Simulation summary

At the DFT-r2SCAN level, a neutral O vacancy in GdPd2O4 (I41/a) (O-rich) shows a formation energy of 2.5 eV.
According to DFT-r2SCAN, Co7Ge8WTe8 (P1) has a volume of 18 Å³/atom.
According to DFT-r2SCAN, monoclinic Zn2Ca2As3 (C2/m) has a formation energy of -0.9 eV/atom.
According to r2SCAN+rVV10, against HSE06's band edges, the hydrogen interstitial in orthorhombic germanium(II) fluoride (P212121) has a defect's deepest level, from the nearer band edge of 2.54 eV, a defect's donor level, below the conduction-band bottom of 2.65 eV, a defect's acceptor level, above the valence-band top of 2.54 eV and a formation energy of interstitial H⁺ at the valence-band top of -0.70 eV.